Compound & Space group & System & Functional & Remark & Result \\
\hline
W at the Σ9 (114)[1-10] symmetric tilt grain boundary in fcc Ir & - & substituting for Ir 0.9 Å from the boundary plane, one solute atom per 1.25 nm² & r2SCAN meta-GGA & this method missed its lab check & E_seg vs. substitutional solute in bulk Ir (E_seg < 0: segregation favored) -0.36 eV \\
ditantalum silicide (Ta2Si) & I4/mcm & suspended 0.65 nm diameter [110]-oriented nanowire, wire stoichiometry Ta12Si6, 18 atoms in the 1D unit cell, temperature 300 K, axial current flow & r2SCAN meta-GGA & not checked against measurements; magnetic here, unlike the bulk, perhaps spuriously & ballistic Landauer conductance at μ − EF = -0.2 eV 0.996 G₀; ballistic Landauer conductance at μ − EF = -0.1 eV 0.893 G₀; ballistic Landauer conductance at μ − EF = +0.1 eV 1.12 G₀; ballistic Landauer conductance at μ − EF = +0.2 eV 2.76 G₀ \\
indium gallium zinc oxide (InGaZnO4) & P2/m & W_In–Zn_Ga, Ga and Zn ordered in rows, charge +1, spin 1/2, on the In site with 6 O at a mean 2.19 Å, about C1 symmetry, nucleus: In with 6 O at 2.14 to 2.31 Å, 3.34 Å from the atom with the most spin, mean of 2 alike & HSE06 hybrid DFT & - & indium-115 quadrupole coupling constant eQV_zz/h 224 MHz; electric field gradient asymmetry parameter 0.61; ∫(ρ↑ − ρ↓) dV over the atom's Voronoi cell 0.015 electrons; net s-electron spin within the atom's projector augmented-wave sphere 0.012 electrons; p-projected spin magnetization within the atom's PAW sphere 0.004 electrons; integrated d spin density inside the atomic PAW sphere 0.001 electrons \\
the aqueous equilibrium [Zr(OH)2(H2O)6]²⁺ + C9H7NO ⇌ [Zr(C9H6NO)(OH)(H2O)4]²⁺ + 3 H2O & - & ligand, in any protonation state: 8-hydroxyquinolinate & PBE0-D3(BJ)/SMD//B3LYP-D4 with 12 explicit outer waters & not checked against measurements, and ωB97M-V/SMD's mean absolute error on binding constants is 2.5 log units & decadic logarithm of Keq at 25 °C 9.8 \\